DFT results

Q: What does r2SCAN+U give for Mn₄TiO₆ (manganese titanium oxide) [I-4]?
A: The formation energy is -2.19 eV/atom.

Task: estimate the r2SCAN+rVV10 result for Zn2(OH)4·5H2O [C2].
Answer: formation energy -1.13 eV/atom

Q: What does PBE give for MgZrB₂O₆ [R-3]?
A: The formation energy is -2.79 eV/atom.

Q: What does r2SCAN give for intermetallic UIrAl [P-62m]?
A: The formation energy is -0.81 eV/atom.

Task: estimate the r2SCAN result for intermetallic La₂Cu₁₇ [R-3m].
Answer: formation energy -0.08 eV/atom

Task: estimate the r2SCAN result for CuZr3S6 [P1].
Answer: formation energy -1.58 eV/atom

Task: estimate the r2SCAN+U result for SrCo₂O₃ (strontium cobalt oxide) [Cmcm].
Answer: formation energy -1.71 eV/atom

Task: estimate the r2SCAN result for CsRb₃O₂ (cesium rubidium oxide) [R-3m].
Answer: formation energy -1.03 eV/atom

Q: What does r2SCAN give for BeB₂C₂ [Imm2]?
A: The formation energy is -0.10 eV/atom.

Task: estimate the r2SCAN+U result for NiFeO₅S [C2/c].
Answer: formation energy -1.47 eV/atom

Task: estimate the r2SCAN+rVV10 result for RuP₄ (ruthenium tetraphosphide) [C2/c].
Answer: formation energy -0.49 eV/atom

Q: What does r2SCAN+rVV10 give for Li₃Mn₂Cr₃Se₈ (lithium manganese chromium selenide) [P-3m1]?
A: The formation energy is -1.04 eV/atom.

Task: estimate the r2SCAN result for La₂CrMoO₆ (lanthanum chromium molybdenum oxide) [P2₁/c].
Answer: formation energy -2.99 eV/atom

Q: What does r2SCAN give for LaRh5As3 [Cmcm]?
A: The formation energy is -0.75 eV/atom.

Q: What does r2SCAN give for SrAl₂Ge₂ (strontium aluminum germanide) [I4/mmm]?
A: The formation energy is -0.41 eV/atom.

Task: estimate the r2SCAN+rVV10 result for Li₂AgF₅ (lithium silver fluoride) [C2/c].
Answer: formation energy -2.18 eV/atom

Q: What does r2SCAN give for Sr₂NiIrO₆ (strontium nickel iridium oxide) [R-3]?
A: The formation energy is -1.93 eV/atom.

Task: estimate the r2SCAN result for beta-Cu₂BaS₂.
Answer: formation energy -1.12 eV/atom

Q: What does r2SCAN+U give for CrGe₂O₆ [P4₂/mnm]?
A: The formation energy is -1.94 eV/atom.

Q: What does HSE06+D3 give for MgBi₂Se₂S₂ [R-3m]?
A: The formation energy is -0.75 eV/atom.

Task: estimate the PBE+U result for CsMn2F6 [Imma].
Answer: formation energy -2.99 eV/atom

Q: What does r2SCAN+rVV10 give for MnSb₂ (manganese diantimonide) [I2₁2₁2₁]?
A: The formation energy is 0.04 eV/atom.

Q: What does r2SCAN give for CsKBa₂F₆ (cesium potassium barium fluoride) [P2₁/m]?
A: The formation energy is -3.63 eV/atom.

Q: What does r2SCAN give for Sr₄Cd₃Si₅ (strontium cadmium silicide) [P-6m2]?
A: The formation energy is -0.39 eV/atom.